DFT results

* reaction Si2H6* → 2 SiH3* on Co/Si-terminated CoSi(100) precovered with 1.9 (EtCp) per nm², 1.56 nm² cell: RPBE//rev-vdW-DF2 (remark: it may split as it lands; the barrier may be too high, as the path starts above the reactants' lowest state; a lower path, on which other bonds change too, may exist) intrinsic activation energy of the surface step, from the adsorbed reactant 0.96 eV
* reaction Rh(acac)(CO)2* → Rh(CH3C(O)CHC(CH2)O)(CO)2* + H* on Rh(100), acac: acetylacetonate: RPBE//rev-vdW-DF2 intrinsic activation energy of the surface step, from the adsorbed reactant 0.44 eV, Ea,app (from the gas-phase reactant) -0.88 eV